## BaCu2As2 in P4/nmm
DFT-LDA results
near-Fermi-level density of states (DOS, window half-width ≈ 0.2 eV): 0.371 states/eV per atom

## AlB3N3As in R3m
DFT (PBEsol) results
near-Fermi-level density of states (DOS, window half-width ≈ 0.2 eV): 0.109 states/eV per atom